With DFT (PBEsol), we obtain for BAlP2 in R3m a length of lattice vector a of 3.507 Å and a unit-cell parameter c of 17.87 Å.

With DFT (PBE), we obtain for Fe2CoNi in P4/mmm a length of lattice vector a of 2.905 Å, a unit-cell parameter c of 5.458 Å, a crystal density of 8.267 g cm⁻³, an average nearest-neighbor distance of 2.464 Å and a separation of the closest pair of atoms of 2.462 Å.

Calculations on a C atom occupying a N lattice site (C$_\text{N}$) (site 4 of 4) in α-Si$_3$N$_4$ in P31c, #159 (on 1 of 16 sublattice sites) with r2SCAN meta-GGA yield a length of lattice vector a of 7.788 Å, a unit-cell parameter c of 5.623 Å, an average distance from the impurity site to the 3 nearest atoms of 1.813 Å and a per-atom volume change ΔV/V$_0$ of 1.059 %.

With DFT (PBEsol), we obtain for NiAg2Al5 in Pmm2 a length of lattice vector a of 2.989 Å, a lattice parameter b of 3.788 Å, a unit-cell parameter c of 10.75 Å, a crystal density of 5.584 g cm⁻³, an average nearest-neighbor distance of 2.582 Å and a separation of the closest pair of atoms of 2.408 Å.

With DFT (PBEsol), we obtain for a Ga atom occupying a Si lattice site (Ga$_\text{Si}$) (next to 4 Si) in ordered Ge$_{0.25}$Si$_{0.75}$ in R3m, #160 (8.33% gallium-substituted, +1% equibiaxial strain in (0001) ∥ cubic {111}) a length of lattice vector a of 3.927 Å and a per-atom volume change ΔV/V$_0$ of 0.365 %.

With DFT (PBEsol), we obtain for Co$_2$NiCu$_2$ in P3m1, #156 a length of lattice vector a of 2.473 Å and a unit-cell parameter c of 20.30 Å.

Calculations on a 2D form of SiS$_2$ with DFT (PBE) yield a length of lattice vector a of 5.935 Å, an average nearest-neighbor distance of 2.145 Å, a distance between the outermost atomic planes of 3.055 Å and an average bond length from S to its 2 closest atoms of 2.152 Å.

With r2SCAN meta-GGA, we obtain for a P atom occupying a Se lattice site (P$_\text{Se}$) in Pb$_3$SnSeTe$_3$ in P4/mmm, #123 (on 1 of 4 sublattice sites) a length of lattice vector a of 4.508 Å, a unit-cell parameter c of 12.80 Å, an average distance from the impurity site to the 6 nearest atoms of 2.987 Å and a per-atom volume change ΔV/V$_0$ of -1.303 %.

With DFT (PBE), we obtain for HfZr2CN2 in I4mm a length of lattice vector a of 3.257 Å and a unit-cell parameter c of 13.91 Å.

With DFT (PBEsol), we obtain for ScZnInO$_4$ in R3m, #160 a length of lattice vector a of 3.395 Å, a unit-cell parameter c of 26.38 Å, a crystal density of 5.471 g cm⁻³, an average nearest-neighbor distance of 2.025 Å and a separation of the closest pair of atoms of 1.960 Å.

Calculations on TaMoC$_2$ in P$\bar{6}$m2, #187 with DFT-LDA yield a length of lattice vector a of 2.941 Å, a unit-cell parameter c of 5.654 Å, a crystal density of 11.80 g cm⁻³, an average nearest-neighbor distance of 2.191 Å and a separation of the closest pair of atoms of 2.172 Å.

Calculations on a Cl atom occupying a Se lattice site (Cl$_\text{Se}$) (next to 3 Bi and 3 Sb) in SnBiSbSe$_4$ in R3m, #160 (on 1 of 16 sublattice sites) with rev-vdW-DF2 yield a length of lattice vector a of 4.155 Å, a unit-cell parameter c of 39.51 Å, an average distance from the impurity site to the 6 nearest atoms of 3.109 Å and a per-atom volume change ΔV/V$_0$ of 0.502 %.